Computed values

VCu<sub>3</sub> intermetallic (space group P6<sub>3</sub>/mmc, no. 194) | MACE-MPA-0 (machine-learned potential) (remark: not the ground state) | volume 13 Å³ per atom
Ti<sub>3</sub>V<sub>3</sub>MoMn intermetallic (space group R-3, no. 148) | PBEsol | volume 14 Å³ per atom